DFT results

We ran r2SCAN on r2SCAN+rVV10 geometries on a surface Ir atom (bonded to 9 Ir, and to C and Al of the adsorbate; 1.0 Å below the adsorbate-free surface's top heavy atom) beside reacted AlEt3 (split into C4H10Al (on Ir and O) and C2H5 (on O)) on Ir(111) slab with a p(2×2) array of O adatoms in threefold fcc positions (¼ monolayer) (coverage 0.98 per nm²) (remark: other products may be lower) and found that its Bader charge of Ir (ground state) is -0.14 e and its Bader charge of Ir (with the core hole, counting its charge) is -0.27 e.